Simulation summary

Task: estimate the rev-vdW-DF2//r2SCAN+rVV10 result for the removal of one surface atom as GeCl4(g) on Ge(100)-(2×1), with one H on each dimer atom, after adsorbing 4.7 HCl per nm² (1.28 nm² cell) (remark: not checked against measurements; a rebuilt layer, which a real surface needn't reach; an upper bound).
Answer: removal energy (at the easiest site found, with any ligands taken from the surface) 2.60 eV

Q: What does rev-vdW-DF2//r2SCAN+rVV10 give for the removal of one surface atom as SiH3(g) on H-terminated 4H-SiC(0001) (one H per top Si atom) after adsorption of 12.2 H per nm² (in-plane supercell area: 0.98 nm2) (remark: not checked against measurements; a rebuilt layer, which a real surface needn't reach; an upper bound; on the hexagonally stacked one of this polytype's two terraces)?
A: The removal energy (at the easiest site found, with any ligands taken from the surface) is 3.19 eV.